Formula & Symmetry & System & Functional & Remark & Result \\
\hline
gallium(III) molybdate (Ga2Mo3O12) & R-3c & (10-14) surface plane, on: cation & r²SCAN+U & - & cation-site H2O adsorption energy -1.05 eV; cation-site NH3 adsorption energy -1.39 eV; E_ads(H2O) − E_ads(NH3) on a metal or metalloid ion 0.34 eV \\
MoTeO6(13-1) slab & C2/c & - & r²SCAN+U & with the H2O split & cation-site H2O adsorption energy -1.51 eV; E_ads(H2O) − E_ads(NH3) on a metal or metalloid ion 0.12 eV \\
mercury(II) chromate (HgCrO4) & C2/c & (11-2) surface plane, on: cation & r²SCAN+U & - & cation-site H2O adsorption energy -0.64 eV; cation-site NH3 adsorption energy -0.88 eV; E_ads(H2O) − E_ads(NH3) on a metal or metalloid ion 0.24 eV \\
K4Ba10CuNb15O50(001) slab & P2/m & - & DFT-r2SCAN & - & cation-site H2O adsorption energy -0.86 eV; cation-site NH3 adsorption energy -0.75 eV; E_ads(H2O) − E_ads(NH3) on a metal or metalloid ion -0.11 eV \\
calcium magnesium chromium oxide CaMg30CrO32 & P4/mmm & (001) surface plane & r²SCAN+U & - & cation-site H2O adsorption energy -0.66 eV; cation-site NH3 adsorption energy -0.61 eV; E_ads(H2O) − E_ads(NH3) on a metal or metalloid ion -0.06 eV \\
NiAs2O6(10-12) slab & P-31m & on: cation, u: Ni 0 & r²SCAN+U with 0 eV on Ni & - & cation-site H2O adsorption energy -1.26 eV; cation-site NH3 adsorption energy -1.64 eV; E_ads(H2O) − E_ads(NH3) on a metal or metalloid ion 0.38 eV \\
CoTiSbO6 & Cmm2 & (100) surface, on: cation & r²SCAN+U & - & cation-site H2O adsorption energy -1.17 eV; cation-site NH3 adsorption energy -1.21 eV; E_ads(H2O) − E_ads(NH3) on a metal or metalloid ion 0.04 eV \\
RbZn2VMoO8(11-20) slab & R3 & - & DFT-r2SCAN & - & cation-site H2O adsorption energy -1.30 eV; cation-site NH3 adsorption energy -1.51 eV; E_ads(H2O) − E_ads(NH3) on a metal or metalloid ion 0.21 eV \\
Ni7Rh2O10 & P-1 & (2-21) surface, on: cation & r²SCAN+U & - & cation-site H2O adsorption energy -1.04 eV; cation-site NH3 adsorption energy -1.64 eV; E_ads(H2O) − E_ads(NH3) on a metal or metalloid ion 0.60 eV \\
titanium(IV) oxide (TiO2) & C2/m & (201) surface plane, on: cation & r²SCAN+U & - & cation-site H2O adsorption energy -0.88 eV; cation-site NH3 adsorption energy -1.12 eV; E_ads(H2O) − E_ads(NH3) on a metal or metalloid ion 0.24 eV \\
γ′-vanadia(100) slab & - & on: cation & r²SCAN+U & - & cation-site H2O adsorption energy -0.80 eV \\
thallium chromium oxide Tl2Cr3O12 & R-3 & (01-12) surface plane, on: cation & r²SCAN+U & - & cation-site H2O adsorption energy -0.94 eV; cation-site NH3 adsorption energy -1.50 eV; E_ads(H2O) − E_ads(NH3) on a metal or metalloid ion 0.56 eV \\
zinc metatitanate (ZnTiO3) & Imma & (100) surface plane & r²SCAN+U & - & cation-site H2O adsorption energy -1.07 eV; cation-site NH3 adsorption energy -1.39 eV; E_ads(H2O) − E_ads(NH3) on a metal or metalloid ion 0.32 eV \\
GaIrV2O8 & C2/m & (11-2) surface, on: cation & r²SCAN+U & - & cation-site H2O adsorption energy -1.45 eV; cation-site NH3 adsorption energy -2.39 eV; E_ads(H2O) − E_ads(NH3) on a metal or metalloid ion 0.94 eV \\
strontium molybdenum oxide SrMo2O7 & P-1 & (001) surface plane, on: cation & DFT-r2SCAN & - & cation-site H2O adsorption energy -1.15 eV; cation-site NH3 adsorption energy -1.51 eV; E_ads(H2O) − E_ads(NH3) on a metal or metalloid ion 0.36 eV \\
copper magnesium titanium oxide CuMgTi2O6 & P-1 & (001) surface plane, on: cation & r²SCAN+U & - & cation-site H2O adsorption energy -0.86 eV; cation-site NH3 adsorption energy -1.19 eV; E_ads(H2O) − E_ads(NH3) on a metal or metalloid ion 0.32 eV \\